Computed values

compound; symmetry; method; magnetization M [μ_B/atom]
Hg6O24PbSrTi8; R3; DFT-r2SCAN; 0.00
As2CaPd4; P42/mnm; DFT-r2SCAN; 0.00
O4RbTlZn3; C2; DFT-r2SCAN; 0.00
L12 GeNi3; -; DFT-r2SCAN; 0.00
O10Sn3Zn4; P-1; DFT-r2SCAN; 0.00
ScInN2; R-3m; r2SCAN+rVV10; 0.00
O8W2Zr; P-3m1; DFT-r2SCAN; 0.00
Hf4C3; Cmmm; DFT-r2SCAN; 0.00
Li5Ag4GeSb2; P3m1; DFT-r2SCAN; 0.00
ScSeTe3Y; P-1; DFT-r2SCAN; 0.00
Co3Ni; Pm-3m; DFT-r2SCAN; 1.57
AgCa2Cu2LaO6; P4/mmm; DFT-r2SCAN; 0.00
InK3Sb10Sn6Zn7; R3c; DFT-HSE06; 0.00
La2Nb2O12SrW; C2/c; DFT-r2SCAN; 0.00
RuSeTe; Pca21; optB86b-vdW; 0.00
Ge3Y; Cmcm; r2SCAN+rVV10; 0.00
HfSiV; P4/nmm; DFT-r2SCAN; 0.00
In3O6Sn; P-1; r2SCAN+rVV10; 0.00
AlTiSbO6; P42nm; r2SCAN+U; 0.00
Cu2SiTe3; Cc; DFT-HSE06; 0.00
half-Heusler PtSbSc; -; r2SCAN+rVV10; 0.00
LuPtSn; P-62m; DFT-r2SCAN; 0.00
Al4Rh2O9; P-3c1; DFT-r2SCAN; 0.00
Au2HPd2; I4/mmm; DFT-r2SCAN; 0.00